{"compound": "orthorhombic Ru3Mo", "space_group": "Pmm2, orthorhombic", "method": "DFT-HSE06", "remark": "doubtful: it includes the strain energy of another functional's geometry", "enthalpy of formation [eV/atom]": -0.01}
{"compound": "HfAuCl6", "space_group": "P-1", "method": "HSE06+D3(BJ)", "enthalpy of formation [eV/atom]": -1.27}
{"compound": "orthorhombic Zr2HfSc9", "space_group": "Immm, orthorhombic", "method": "optB88-vdW", "remark": "doubtful: it includes the strain energy of another functional's geometry", "enthalpy of formation [eV/atom]": 0.04}
{"compound": "rhombohedral LuLaSbTe", "space_group": "R3m, rhombohedral", "method": "MS1", "enthalpy of formation [eV/atom]": -1.33}
{"compound": "rhombohedral CuIrBa2", "space_group": "R3m, rhombohedral", "method": "DFT (LDA)", "remark": "doubtful: it includes the strain energy of another functional's geometry", "enthalpy of formation [eV/atom]": -0.07}
{"compound": "rhombohedral Mn5Mg2STe6", "space_group": "R3m, rhombohedral", "method": "DFT-PBEsol", "remark": "not the ground state", "enthalpy of formation [eV/atom]": -0.17}
{"compound": "rhombohedral PbCs2S2O8", "space_group": "R-3m, rhombohedral", "method": "DFT (LDA)", "enthalpy of formation [eV/atom]": -2.05}
{"compound": "trigonal AlCuRh", "space_group": "P-3m1, trigonal", "method": "SevenNet-0 (machine-learned potential)", "enthalpy of formation [eV/atom]": -0.63}
{"compound": "TiNb2Mo2N5", "space_group": "P3m1", "method": "DFT-r2SCAN", "enthalpy of formation [eV/atom]": -1.05}
{"compound": "tetragonal AlZr2Mg", "space_group": "P4/mmm, tetragonal", "method": "DFT-r2SCAN", "enthalpy of formation [eV/atom]": -0.22}
{"compound": "rhombohedral Pb2BaI6", "space_group": "R-3m, rhombohedral", "method": "DFT-r2SCAN", "remark": "doubtful: it includes the strain energy of another functional's geometry", "enthalpy of formation [eV/atom]": -1.33}
{"compound": "tetragonal BiSrBaF", "space_group": "P4/nmm, tetragonal", "method": "DFT (LDA)", "remark": "doubtful: it includes the strain energy of another functional's geometry", "enthalpy of formation [eV/atom]": -2.02}
{"compound": "hexagonal CaCsP", "space_group": "P-62m, hexagonal", "method": "DFT-r2SCAN", "enthalpy of formation [eV/atom]": -0.27}
{"compound": "trigonal AuTiB", "space_group": "P-3m1, trigonal", "method": "DFT-PBEsol", "enthalpy of formation [eV/atom]": -0.70}
{"compound": "orthorhombic Ru2Ta2CN3", "space_group": "Pmm2, orthorhombic", "method": "vdW-DF-cx", "remark": "doubtful: it includes the strain energy of another functional's geometry", "enthalpy of formation [eV/atom]": -0.39}
{"compound": "orthorhombic Sn2MgS2Se", "space_group": "Immm, orthorhombic", "method": "DFT (LDA)", "enthalpy of formation [eV/atom]": -0.77}
{"compound": "monoclinic Ga2Li2Se3S", "space_group": "C2, monoclinic", "method": "DFT-PBEsol", "enthalpy of formation [eV/atom]": -0.93}
{"compound": "monoclinic Cd2Li2Cs2TeSe3", "space_group": "C2, monoclinic", "method": "DFT-PBEsol", "enthalpy of formation [eV/atom]": -1.01}
{"compound": "tetragonal SnCa4P", "space_group": "P4/mmm, tetragonal", "method": "DFT (LDA)", "enthalpy of formation [eV/atom]": -0.82}
{"compound": "tetragonal SnHgZnGeP4", "space_group": "I-4, tetragonal", "method": "PET-OMat-S (machine-learned potential)", "enthalpy of formation [eV/atom]": -0.09}
{"compound": "hexagonal YSH", "space_group": "P-6m2, hexagonal", "method": "DFT-r2SCAN", "enthalpy of formation [eV/atom]": -1.80}
{"compound": "CaBr2", "space_group": "Fm-3m", "lab value": "CaBr2 (Pnnm): formation enthalpy -682.8 kJ/mol", "method": "MS-B86bl", "enthalpy of formation [eV/atom]": -1.99}
{"compound": "monoclinic SnSc2S4", "space_group": "C2/m, monoclinic", "method": "SOGGA", "enthalpy of formation [eV/atom]": -1.46}
{"compound": "triclinic InSeS2", "space_group": "P1, triclinic", "method": "r²SCAN+D3(BJ)", "enthalpy of formation [eV/atom]": -0.42}